Simulation summary

- BInP2 (P3m1): r2SCAN meta-GGA DOS near EF (about ±0.2 eV) 0.046 states/eV per atom
- In2O9Si3 (P63/mcm): DFT (PBE) (remark: doubtful) orientationally averaged effective hole mass (harmonic average) 2.108 m_e